First-principles data

Calculations on rhombohedral FeRhO3 [R3c, #161] (u: 5.2, double counting: following, bands: pbesol, kelvin: 600, wavelength: 633) with PBEsol+DMFT at 600 K with U = 5.2 eV and no U on the anions yield a PM-phase bandgap Eg in the DMFT calculation of optical spectra of 0.7 eV, a reflectance at a wavelength of 633 nm from dynamical mean-field theory of 30 %, an absorption coefficient at a wavelength of 633 nm from dynamical mean-field theory of 15.6 per μm, a photon energy at α = 5 × 10⁴ cm⁻¹ for an insulator in DMFT of 1.0 eV and a DMFT solar absorptance of an insulating film 200 nm thick of 84 %.

Calculations on Mn2NH [R-3m] (double counting: fixed, bands: r2scan, kelvin: 600, wavelength: 5000) with r2SCAN+DMFT at 600 K with no U on the anions and a fixed double counting yield a PM-phase bandgap Eg in the DMFT calculation of optical spectra of 0.0 eV, a reflectance at a wavelength of 5000 nm from dynamical mean-field theory of 81 %, an absorption coefficient at a wavelength of 5000 nm from dynamical mean-field theory of 24.1 per μm, a DMFT optical conductivity integrated up to 0.5 eV, normalized to the band-structure value of 48 %, a DMFT solar absorptance of a flat surface of 40 % and a visible light transmittance of a 10 nm metal film (DMFT) of 27 %.